DFT results

| Crystal | System | Method | Remark | Weakest principal silicon-29 hyperfine coupling [MHz] | ²⁹Si principal hyperfine coupling constant (intermediate in magnitude) [MHz] | Silicon-29 hyperfine interaction along the principal axis of strongest coupling [MHz] |
|---|---|---|---|---|---|---|
| 4H-SiC | Cl substituting for C paired with As substituting for Si, 4H polytype, charge +1, spin 1/2, on the hexagonal site of C and the hexagonal site of Si, about Cs symmetry, nucleus: Si with 4 C at 1.88 to 1.90 Å, 2.65 Å from the atom with the most spin, mean of 2 alike | HSE06 | the isotropic part lacks core polarization | -24.6 | -24.9 | -28.3 |